| Crystal | Symmetry | System | Method | Remark | Result |
|---|---|---|---|---|---|
| gas-phase dissociative ionization e⁻ + GaMe2(NMe2) → GaMe(NMe2) + CH3⁺ + 2 e⁻ | - | - | B2GP-PLYP-D3(BJ)//ωB97X-D3(BJ) | not checked against measurements | thermochemical threshold energy at 0 K 13.00 eV |
| metallic rhodium | #225 | P trapped at a vacancy, vacancy creation plus P insertion from a P2 gas reservoir, P–Rh coordination number 12 | r²SCAN | not checked against measurements; it has a very soft mode at the vacancy, so its vibrations are rough | solution energy (with zero-point energy) -1.30 eV |
| interstitial O in a-InGaZnO₄ cooled at a rate of 270 K ps⁻¹ | - | at a site where it rests at charge 0 as a peroxide ion, with O bonded to In at 2.17 Å, In at 2.23 Å, In at 2.24 Å, and O bonded to Ga at 1.90 Å, In at 2.25 Å, Fermi level at the conduction band minimum, against ½O2 | r²SCAN | a learned potential made the glass; not checked against measurements, and a related check on crystals missed; one site in one model | formation energy (charge 0) 0.90 eV; formation energy (charge -2) -0.93 eV |
| adsorbed SiF + adsorbed H → adsorbed HF + adsorbed Si over Ir(111) | - | - | rev-vdW-DF2 | not checked against measurements | reaction energy (each species adsorbed separately) 2.05 eV |
| amorphous In-Ga-Zn oxide (In:Ga:Zn = 2:2:1) | - | O atom (bonded to 2 In and 2 Ga at 1.86 to 2.23 Å), defect-free, quenched sample 7 | r2SCAN with semicore states | such values missed their lab check; a learned potential made the glass | quadrupole coupling C_Q of ¹⁷O -2.37 MHz |
| α-quartz SiO2 | P3221 | Zr on Si's site next to interstitial F, charge -1 | r²SCAN | such values missed their lab check | initial-state Si 2p binding-energy shift from the perfect crystal (one atom 3.0 Å from the defect's centre) -1.37 eV; initial-state O 1s binding-energy shift from the perfect crystal (one atom 3.1 Å from the defect's centre) -0.74 eV; initial-state O 1s binding-energy shift from the perfect crystal (one atom 3.2 Å from the defect's centre, the lower in value of 2 sorts there) -0.99 eV; initial-state O 1s binding-energy shift from the perfect crystal (one atom 3.2 Å from the defect's centre, the higher in value of 2 sorts there) -0.93 eV; initial-state Si 2p binding-energy shift from the perfect crystal (one atom 3.3 Å from the defect's centre) -0.76 eV; initial-state O 1s binding-energy shift from the perfect crystal (one atom 3.4 Å from the defect's centre) -0.81 eV |
| the aqueous half-reaction [Sb(OH)4(H2O)2]⁺ + 2 H⁺ + 2 e⁻ ⇌ [Sb(OH)2(H2O)2]⁺ + 2 H2O | - | - | PBE0-D3(BJ)/SMD//B3LYP-D4 with no outer waters | the same calculation in ωB97M-V/SMD missed its lab check; the method's mean absolute error on like measurements is 0.38 V | standard reduction potential vs SHE 0.88 V |
| homogeneous gas reaction in which Co(CO)₂(NO) oxidatively adds SiH₂Cl₂ to afford CoH(SiHCl₂)(CO)₂(NO) | - | - | ωB97M-V//ωB97X-D3(BJ) | spin-contaminated | Eckart tunneling factor at the highest transition state (100 °C) 1; Eckart tunneling factor at the highest transition state (200 °C) 1; Eckart tunneling factor at the highest transition state (300 °C) 1; Eckart tunneling factor at the highest transition state (400 °C) 1 |
| pseudomorphic Zr on bare ZrN(100) | - | 3 monolayers | r2SCAN+rVV10 | - | work function 4.04 eV; shortest distance from the first layer to substrate N 2.30 Å; magnitude of the top layer's Hirshfeld spin moment per atom 0.59 μB; top layer's d-band centre relative to the Fermi level 1.43 eV |
| breakdown of CH₃C(CH₂)CHC(CH₂)(CH₃)O already adsorbed on ruthenium (10-15) into CH₃C(CH)CH₂* and CH₃C(CH₂)O* | - | - | r2SCAN+rVV10//rev-vdW-DF2 | the same calculation in rev-vdW-DF2 missed its lab check | activation barrier from the adsorbed reactant 0.73 eV |
| gas-phase dissociative electron attachment e⁻ + HfMeCl3 → HfCl3⁻ + CH3 | - | - | PBE0-D3(BJ)//ωB97X-D3(BJ) | not checked against measurements | thermochemical threshold energy at 0 K 2.12 eV |
| gas-phase reaction Co(MeCp)2 + NH3 → Co(MeCp)(NH2) + MeCpH | - | - | r2SCAN-D4//PBE0-D3(BJ) | not checked against measurements; the saddle lies below the separated products; a ground state's spin is unsure; the products need a change of spin; the barrier from the reactants' complex may be much higher | activation enthalpy at 298 K (one step, from separated reactants) 111.3 kJ/mol |
| Zn substituting for Ni at the (110) twin boundary in MnP-type NiSi | - | one solute atom per 0.68 nm² | r²SCAN | not checked against measurements; the fracture surfaces are metastable | Rice-Wang change in the work of separation per solute atom (negative if embrittling) (solute at its most stable site on either fracture surface) -1.27 eV; change in the work of separation per area (solute at its most stable site on either fracture surface) -0.30 J/m²; free-surface segregation energy from a substitutional site in bulk NiSi (negative if bound) (solute at its most stable site on either fracture surface) -1.82 eV |
| elemental silicon | - | Sc interstitial, charge +2, spin 1/2, about C3v symmetry, nucleus: Si with 4 Si at 2.33 to 2.35 Å, 4.82 Å from the atom with the most spin | PBEsol on HSE06 geometries | the isotropic part lacks core polarization | isotropic ²⁹Si hyperfine coupling a -15.3 MHz; axial ²⁹Si hyperfine coupling b (A∥ = a + 2b) -0.21 MHz |
| WO3 | P21/c | Sb on W's site | r2SCAN with HSE06 band edges | such peaks were too low in GaN; this method missed its lab check on levels | emission peak if radiative (electron capture at charge 0) 0.86 eV |
| HfO2 | Pca21 | vacancy of O, charge +1, spin 1/2, on the O site with 3 Hf at a mean 2.10 Å, about C1 symmetry, nucleus: Hf with 7 O at 2.04 to 2.26 Å, 6.47 Å from the atom with the most spin | r2SCAN on HSE06 geometries | hardly checked against measurements for such a metal; the electron may be partly the host's own; the orbital term is left out, and may be large; the isotropic part lacks core polarization | isotropic ¹⁷⁷Hf hyperfine coupling a 15.6 MHz; axial ¹⁷⁷Hf hyperfine coupling b (A∥ = a + 2b) 0.50 MHz |
| non-crystalline In–Ga–Zn oxide with [In]:[Ga]:[Zn] = 2:3:1 | - | In atom (neighbours O at 2.05, 2.09, 2.17, 2.22 and 2.23 Å; nearest metal Ga at 3.08 Å; 4.29 Å from the defect) at an O vacancy (charge +1; the missing O was bonded to 2 Ga and 1 Zn; nearest metals Ga at 1.8 Å, Ga at 1.8 Å, Zn at 2.7 Å, Ga at 3.5 Å and Zn at 3.5 Å) | HSE06 on r2SCAN geometries | not checked against measurements; a learned potential made the glass; this method's Ga and In couplings were 30 to 70% too small in two measured radicals; the isotropic part lacks core polarization; this form is never the stable one in HSE06 | isotropic ¹¹⁵In hyperfine coupling -32.3 MHz; principal ¹¹⁵In hyperfine value (smallest in size) -31.7 MHz; principal ¹¹⁵In hyperfine value (middle in size) -32.1 MHz; principal ¹¹⁵In hyperfine value (largest in size) -33.2 MHz |
| AlAu | #11 | off-stoichiometric, +0.2 at.% Al, cell angle beta = 92 deg | RPBE + transition-state theory with r2SCAN vibrations | the same calculation in r2SCAN missed its lab check on diffusion in compounds; a lower path may exist | Arrhenius activation energy at 300 °C of the net-transport (not tracer) diffusivity of whole formula units (across (001)) 1.71 eV; log10 of the net-transport (not tracer) diffusivity of whole formula units in cm²/s at 100 °C (across (001)) -22.0; log10 of the net-transport (not tracer) diffusivity of whole formula units in cm²/s at 300 °C (across (001)) -15.0; log10 of the net-transport (not tracer) diffusivity of whole formula units in cm²/s at 400 °C (across (001)) -12.8 |
| rearranged form of bare β-Si3N4(0001) | - | recoil ejection of N from the surface, N knocked outward at 0° to the surface normal, no atom higher, 2 N-Si bonds to the substrate, 1.50 nm² supercell at 0 K | r²SCAN | not checked against measurements | frozen-atom removal energy (to take neutral N far away with every atom frozen) 7.46 eV |
| ionization of the monoanion [ZnCl₃(H₂O)]⁻ to the dianion [ZnCl₃(OH)]²⁻ and H⁺ in aqueous media | - | - | ωB97M-V/SMD//B3LYP-D4 with 12 explicit outer waters plus a DLPNO-CCSD(T) correction found without them | the same calculation in ωB97M-V/SMD missed its lab check; the method's mean absolute error on like measurements is 1.9 log units | pKa at 25 °C 9.6 |
| amorphous oxide of Ga and Zn in the atomic ratio 5:1 | - | O atom (bonded to 2 Ga and 1 Zn at 1.81 to 2.07 Å), pristine, quenched model 2 | r²SCAN | such values missed their lab check; a learned potential made the glass | quadrupole coupling C_Q of ¹⁷O -4.27 MHz; field-gradient asymmetry η 0.80 |
| gaseous RhH(NH2)Cl3 | - | - | ωB97M-V//ωB97X-D3(BJ) | the singlet is spin-contaminated, so the true gap may be twice this; a species has a lower, rearranged form | energy of the singlet relative to the triplet 7.5 kJ/mol |
| gaseous CH3Cl | - | name: chloromethane | binary-encounter-Bethe (BEB) theory on Hartree-Fock orbitals with an ωB97M-V threshold | not checked against measurements | total electron-impact ionization cross section at 12 eV 0.164 Å²; total electron-impact ionization cross section at 15 eV 0.852 Å²; total electron-impact ionization cross section at 20 eV 2.29 Å²; total electron-impact ionization cross section at 30 eV 4.36 Å²; total electron-impact ionization cross section at 50 eV 6.05 Å²; total electron-impact ionization cross section at 70 eV 6.36 Å² |
| bare TiN(100) | - | reaction HfCp2Cl2 → C10H9Cl2Hf* + H* (by C-H scission, with the H going to the surface's N; HfCp2Cl2 = dichlorobis(cyclopentadienyl)hafnium), 1.16 nm² cell, gas at 10 Pa | transition-state theory on rev-vdW-DF2//r2SCAN+rVV10 | this method missed its lab check on sticking probabilities; with estimated vibrations | log10 of the rate constant of the reaction from the adsorbed state in s⁻¹ (250 °C) 4.9 |